{"formula": "ordered In0.5Al0.5P", "sg": "P-4m2", "case": "Al-site Rh, with the pure elements as reservoirs", "xc": "DFT-HSE06", "remark": "a lower state may be missing; a hybrid suits this metal reservoir poorly; not checked against measurements", "energy of formation for net charge +1 with the electron chemical potential at the VBM [eV]": 1.52, "energy of formation for net charge 0 with the electron chemical potential at the VBM [eV]": 1.96}
{"formula": "ordered Ga0.25Al0.75P", "sg": "P-43m", "case": "Al-site As, an ordered alloy, in the growth that favours it most, with chemical potentials relative to the elements of 0 eV for As and -1.49 eV for Al", "xc": "r2SCAN with HSE06 band edges", "remark": "not checked against measurements", "energy of formation for net charge +2 with the electron chemical potential at the VBM [eV]": -0.55, "energy of formation for net charge +1 with the electron chemical potential at the VBM [eV]": 0.35, "energy of formation for net charge 0 with the electron chemical potential at the VBM [eV]": 1.77, "energy of formation for net charge -1 with the electron chemical potential at the VBM [eV]": 4.25, "energy of formation for net charge -2 with the electron chemical potential at the VBM [eV]": 6.74, "defect formation enthalpy with the Fermi energy at midgap [eV]": 1.51}
{"formula": "rhombohedral Bi2Te3", "sg": "R-3m", "case": "Fe on Bi's site, with the pure elements as reservoirs", "xc": "DFT-HSE06", "remark": "not converged with the cell's size; a hybrid suits this metal reservoir poorly; not checked against measurements", "energy of formation for net charge 0 with the electron chemical potential at the VBM [eV]": 0.39}
{"formula": "alpha-Ge", "case": "substitutional Li dopant, in the growth that favours it most, with chemical potentials relative to the elements of -0.6 eV for Li and 0 eV for Ge", "xc": "r2SCAN with HSE06 band edges + a hydrogenic model with r2SCAN's band mass", "remark": "an unsure finite-size correction; not checked against measurements", "energy of formation for net charge 0 with the electron chemical potential at the VBM [eV]": 2.78}
{"formula": "normal spinel MgAl2O4", "case": "P interstitial, in the growth that favours it most, with chemical potentials relative to the elements of 0 eV for P", "xc": "r2SCAN with HSE06 band edges", "remark": "a lower state may be missing; the guest may have taken a host atom's site; an unsure finite-size correction; not checked against measurements", "energy of formation for net charge +5 with the electron chemical potential at the VBM [eV]": -9.30}
{"formula": "Si2CN4", "sg": "Aea2", "case": "Si-site Ta, with chemical potentials relative to the elements of -3.38 eV for Ta and -2.98 eV for Si", "xc": "r2SCAN with HSE06 band edges", "remark": "the host itself is unstable; the chemical potentials are unsure; not checked against measurements", "energy of formation for net charge +1 with the electron chemical potential at the VBM [eV]": -0.53, "energy of formation for net charge 0 with the electron chemical potential at the VBM [eV]": 2.74, "energy of formation for net charge -1 with the electron chemical potential at the VBM [eV]": 6.94, "energy of formation for net charge -2 with the electron chemical potential at the VBM [eV]": 11.64, "defect formation enthalpy with the Fermi energy at midgap [eV]": 2.36}
{"formula": "Al7BN8", "sg": "Cm", "case": "interstitial Au, an ordered alloy, in the growth that favours it most, with chemical potentials relative to the elements of 0 eV for Au", "xc": "r2SCAN with HSE06 band edges", "remark": "a lower state may be missing; not checked against measurements", "energy of formation for net charge -4 with the electron chemical potential at the VBM [eV]": 24.61, "defect formation enthalpy with the Fermi energy at midgap [eV]": 4.68}
{"formula": "YAG (Y3Al5O12)", "sg": "Ia-3d", "case": "Cu on Al's site, on the 16a site with 6 O neighbours at a mean 1.92 Å, in the growth that favours it most, with chemical potentials relative to the elements of -0.47 eV for Cu and -6.85 eV for Al", "xc": "r2SCAN with HSE06 band edges", "remark": "not checked against measurements", "energy of formation for net charge +2 with the electron chemical potential at the VBM [eV]": -0.58, "energy of formation for net charge +1 with the electron chemical potential at the VBM [eV]": -0.01, "energy of formation for net charge 0 with the electron chemical potential at the VBM [eV]": 0.98, "energy of formation for net charge -1 with the electron chemical potential at the VBM [eV]": 4.02, "energy of formation for net charge -2 with the electron chemical potential at the VBM [eV]": 9.11, "defect formation enthalpy with the Fermi energy at midgap [eV]": 0.89}
{"formula": "cubic ZnS", "case": "Ti interstitial, in the growth that favours it most, with chemical potentials relative to the elements of -1.35 eV for Ti", "xc": "r2SCAN with HSE06 band edges", "remark": "a lower state may be missing; not checked against measurements", "energy of formation for net charge +2 with the electron chemical potential at the VBM [eV]": -0.42, "energy of formation for net charge +1 with the electron chemical potential at the VBM [eV]": 1.36, "defect formation enthalpy with the Fermi energy at midgap [eV]": 2.96}
{"formula": "ordered Mg0.5Zn0.5O", "sg": "Pmc21", "case": "Mg-site Pt, an ordered alloy, in the growth that favours it most, with chemical potentials relative to the elements of 0 eV for Pt and -4.79 eV for Mg", "xc": "r2SCAN with HSE06 band edges", "remark": "the host itself is unstable; the chemical potentials are unsure; not checked against measurements", "energy of formation for net charge +2 with the electron chemical potential at the VBM [eV]": -0.50, "energy of formation for net charge +1 with the electron chemical potential at the VBM [eV]": 0.82, "energy of formation for net charge 0 with the electron chemical potential at the VBM [eV]": 2.96, "energy of formation for net charge -1 with the electron chemical potential at the VBM [eV]": 5.87, "energy of formation for net charge -2 with the electron chemical potential at the VBM [eV]": 9.48, "defect formation enthalpy with the Fermi energy at midgap [eV]": 2.75}
{"formula": "ordered Mg0.5Zn0.5Se", "sg": "P-4m2", "case": "Zn-site P, an ordered alloy, in the growth that favours it most, with chemical potentials relative to the elements of 0 eV for P and -1.31 eV for Zn", "xc": "r2SCAN+rVV10 with HSE06 band edges", "remark": "not checked against measurements", "energy of formation for net charge +2 with the electron chemical potential at the VBM [eV]": 0.21, "energy of formation for net charge +1 with the electron chemical potential at the VBM [eV]": 0.71, "energy of formation for net charge 0 with the electron chemical potential at the VBM [eV]": 2.40, "energy of formation for net charge -1 with the electron chemical potential at the VBM [eV]": 4.72, "energy of formation for net charge -2 with the electron chemical potential at the VBM [eV]": 7.38, "defect formation enthalpy with the Fermi energy at midgap [eV]": 2.19}
{"formula": "α-Ga2O3", "sg": "R-3c", "case": "interstitial Pt, in the growth that favours it most, with chemical potentials relative to the elements of 0 eV for Pt", "xc": "r2SCAN with HSE06 band edges", "remark": "a lower state may be missing; not converged with the cell's size; an unsure finite-size correction; not checked against measurements", "energy of formation for net charge +5 with the electron chemical potential at the VBM [eV]": -4.04}
{"formula": "Aurivillius-phase SrBi2Ta2O9", "sg": "Cmc21", "case": "Ta-site In, in the growth that favours it most, with chemical potentials relative to the elements of -2.98 eV for In and -8.87 eV for Ta", "xc": "r2SCAN with HSE06 band edges", "remark": "not checked against measurements", "energy of formation for net charge -2 with the electron chemical potential at the VBM [eV]": 4.67, "defect formation enthalpy with the Fermi energy at midgap [eV]": 0.91}
{"formula": "BiSbTe3", "sg": "P2/m", "case": "Sb-site Pd, an ordered alloy, in the growth that favours it most, with chemical potentials relative to the elements of -0.87 eV for Pd and -0.2 eV for Sb", "xc": "r2SCAN+rVV10 with HSE06 band edges", "remark": "an unsure finite-size correction; not checked against measurements", "energy of formation for net charge 0 with the electron chemical potential at the VBM [eV]": 1.34, "energy of formation for net charge -1 with the electron chemical potential at the VBM [eV]": 1.36, "energy of formation for net charge -2 with the electron chemical potential at the VBM [eV]": 1.93, "energy of formation for net charge -3 with the electron chemical potential at the VBM [eV]": 2.30, "defect formation enthalpy with the Fermi energy at midgap [eV]": 1.06}